According to r²SCAN shifted to the HSE06 gap, RbNaSnF6 (P-31c) has a refractive index at 589 nm (across c) of 1.36 and a refractive index at 589 nm (along c) of 1.35.
At the r²SCAN with spin–orbit coupling level, B<sub>4</sub>BaF<sub>2</sub>O<sub>6</sub> (P2<sub>1</sub>/c, #14) shows a valence spin splitting of 0.00 meV, a valence spin splitting coefficient α of 0.00 eV Å, a conduction spin splitting of 0.00 meV and a conduction spin splitting coefficient α of 0.00 eV Å.